rev-vdW-DF2 gives adsorbed cyclo-CH2CH2CH2CH2CH on the (111) surface of nickel a sum of net atomic Bader charges over the adsorbate of -0.21 e, a ΔΦ_ads at an area of 0.85 nm² per adsorbate of -1.22 eV and an upper end of the adsorbate's harmonic vibrational spectrum of 2997 cm-1.
rev-vdW-DF2 predicts that adsorbed atomic Cl on Si-terminated, (112)-oriented tetragonal MoSi2 predosed with Mo to a coverage of 19.4 × 10¹⁴ atoms/cm² (slab cell with a surface area of 1.24 nm²) (remark: the surface itself rearranges; the layer rearranges into a lower form than its reference) has a sum of net atomic Bader charges over the adsorbate of -0.59 e, an adsorption-induced work function change of 0.32 eV and an upper end of the adsorbate's harmonic vibrational spectrum of 272 cm-1.